Crystal & System & Functional & Remark & Shortest distance from the molecule's N to the surface's Ti [Å] & Net Bader charge of the adsorbed molecule [e] \\
\hline
amorphous TiO$_2$ with 4.1 OH/nm² & pyridine adsorbed, simulation cell cross-section 1.46 nm² & r2SCAN+rVV10 & one patch of a glass that a learned potential made & 2.25 & 0.12 \\